Computed values

Formula	Space group	Case	Method	Remark	Result
W2MoO6	P3m1, no. 156	-	rVV10	-	shear modulus (Hill average) 60.85 GPa; Young's modulus (Hill average) 154.1 GPa; elastic constant C11 490.6 GPa; elastic constant C12 167.2 GPa; elastic constant C13 15.32 GPa
tantalum iridium telluride	Pmn21, no. 31	-	r²SCAN+D3(BJ)	-	longest distance from Te to its first shell of neighbours 2.901 Å
GeNi2O4	I-42m, no. 121	on the lattice of GeCu2O4	DFT (PBEsol)	doubtful	density of states within about 0.2 eV of the Fermi level 0.648 states/eV per atom; spin polarisation near the Fermi level -16.77 %
ordered InP0.2As0.8	I-4m2, no. 119	-	DFT (PBE)	-	formation energy -0.23 eV per atom